Simulation summary

Within optB86b-vdW, hexagonal Ta4Pt3 (P6/mmm) is found to have a density of states within about 0.2 eV of the Fermi energy of 0.579 states/eV per atom. orthorhombic NbW2Mo3 (Amm2) was studied in DFT-LDA, where its density of states within about 0.2 eV of the Fermi energy equals 0.482 states/eV per atom. blue gold (AuIn2) was studied in PBEsol+SOC, where its density of states within about 0.2 eV of the Fermi energy equals 0.351 states/eV per atom and its ⟨v_F⟩ equals 11.07 10⁵ m/s. Within r2SCAN+SOC, Au3Zn2Al (Cmmm) (at 5 GPa) is found to have a density of states within about 0.2 eV of the Fermi energy of 0.201 states/eV per atom. monoclinic W3Ge5As (C2) was studied in r2SCAN+SOC, where its density of states within about 0.2 eV of the Fermi energy equals 0.320 states/eV per atom. Within r2SCAN+rVV10, RhSn2 (Fm-3m) (+2% biaxial strain in the (001) plane) is found to have a density of states within about 0.2 eV of the Fermi energy of 0.367 states/eV per atom, a ⟨v_F⟩ of 8.614 10⁵ m/s, an E_strain of 7.885 meV atom⁻¹ and an average in-plane normal stress (+ tensile, − compressive) of 3.101 GPa. Within DFT (PBEsol), tetragonal ZrVSi (P4/nmm) is found to have a density of states within about 0.2 eV of the Fermi energy of 0.488 states/eV per atom, a Drude plasma energy ħω_p averaged over directions of 3.638 eV, an unscreened plasma energy in the basal plane of 3.984 eV, a free-carrier plasma energy in the c direction of 2.819 eV, a mean ρ_0 × λ over crystal directions of 15.59 10⁻¹⁶ Ω m² and a (ρλ)_ab of 13.15 10⁻¹⁶ Ω m². Within DFT-LDA, AgAuTe2 (C2/m) is found to have a density of states within about 0.2 eV of the Fermi energy of 0.311 states/eV per atom and a ⟨v_F⟩ of 6.472 10⁵ m/s. Within WC, tetragonal MgCu2Sn (P4/mmm) is found to have a density of states within about 0.2 eV of the Fermi energy of 0.305 states/eV per atom. Within DFT-LDA, hexagonal CdZnSn (P63mc) is found to have a density of states within about 0.2 eV of the Fermi energy of 0.390 states/eV per atom. Within r2SCAN meta-GGA, cubic ordered Ba0.75Ca0.25 (Pm-3m) (on the lattice of Ba3Sr) is found to have a density of states within about 0.2 eV of the Fermi energy of 1.604 states/eV per atom, a ⟨v_F⟩ of 1.891 10⁵ m/s, a Drude plasma energy ħω_p averaged over directions of 1.767 eV and a mean ρ_0 × λ over crystal directions of 44.79 10⁻¹⁶ Ω m². orthorhombic W2AuPd3 (Pmm2) (+2.4% uniaxial strain along [001], other dimensions held) was studied in MS-PBEl, where its density of states within about 0.2 eV of the Fermi energy equals 0.521 states/eV per atom, its E_strain equals 11.29 meV atom⁻¹ and its tension-positive uniaxial stress equals 9.570 GPa.